Simulation summary

formula	space group	functional	elastic shear modulus [GPa]	Young's modulus [GPa]
Sc2TlC	P63/mmc	r²SCAN+rVV10	61	150
PtSbTe	#198	r²SCAN+rVV10	46	120